Calculated properties

With r²SCAN, we obtain for HoAuSn in No. 186 an electronic density of states at the Fermi level N(E_F) of 0.11 per eV per atom.
Calculations on Ni4Ag2Si7 in C2/m with r²SCAN yield an electronic density of states at the Fermi level N(E_F) of 0.15 per eV per atom.
Calculations on TaAs2 in C2/m with r²SCAN yield an electronic density of states at the Fermi level N(E_F) of 0.066 per eV per atom.
With r²SCAN, we obtain for Pd2SnGe in No. 31 an electronic density of states at the Fermi level N(E_F) of 0.25 per eV per atom.
With r²SCAN, we obtain for Y2IrZn in No. 11 an electronic density of states at the Fermi level N(E_F) of 0.73 per eV per atom.
Calculations on Sc6Mg2O in Fm-3m with r²SCAN yield an electronic density of states at the Fermi level N(E_F) of 0.81 per eV per atom.
With r²SCAN, we obtain for Ni2FeGa in No. 123 an electronic density of states at the Fermi level N(E_F) of 0.39 per eV per atom.
With r²SCAN, we obtain for La3Al4Si4 in Immm an electronic density of states at the Fermi level N(E_F) of 0.52 per eV per atom.
Calculations on Li4Mg2HgTl in No. 115 with r²SCAN yield an electronic density of states at the Fermi level N(E_F) of 0.29 per eV per atom.
Calculations on Ag5ZnGa6 in No. 12 with r²SCAN yield an electronic density of states at the Fermi level N(E_F) of 0.31 per eV per atom.
Calculations on Pt2Ag2Au3 in C2/m with r²SCAN yield an electronic density of states at the Fermi level N(E_F) of 0.37 per eV per atom.
With r2SCAN+rVV10, we obtain for Cu2GaSnTe4 in No. 121 an electronic density of states at the Fermi level N(E_F) of 0.32 per eV per atom.